First-principles data

At the r2SCAN meta-GGA level, AlInSb2 [R3m] (remark: signs depend on the cell's orientation) shows a second-order NLO tensor element d33 of 176 pm/V, a second-order NLO tensor element d22 of -115 pm/V and a second-order NLO tensor element d31 of -68.2 pm/V.

At the r2SCAN + SOC level, n-type carriers in stannite Cu2GeSe4Zn (remark: The undoped crystal's own electrons and holes change the coefficient by 10 μV/K or more up to 10¹⁸ per cm³ at 300 K, up to 10¹⁹ at 600 K and up to 10²⁰ at 900 K, and the second set's often at heavier doping and lower temperature too. Those values hang on the gap, and on giving electrons and holes the same relaxation time. r2SCAN usually makes a gap too narrow. HSE06 gives these bands a gap of 0.73 eV) shows a maximum PF/τ at room temperature with a Seebeck coefficient of at least 100 μV/K in magnitude of 0.74 ×10¹⁰ W/(m K² s).

At the r2SCAN meta-GGA level, AuGeAs [C2] shows a static dielectric constant of 27.1.

At the r2SCAN meta-GGA level, N4NbTi3 [Pm-3m] shows a resistivity temperature coefficient α at room temperature of 0.39 % per K, a ρ(77 K) of 3.2 micro-ohm cm, a 8 nm wire resistivity at room temperature along the best of three axes of 30 micro-ohm cm, a 300 K current-weighted mean free path of conduction electrons of 2.3 nm, a Drude lifetime τD at room temperature of 2.7 fs and an electronic part of the thermal conductivity at room temperature derived from the electrical resistivity via the W–F law of 28 W/(m K).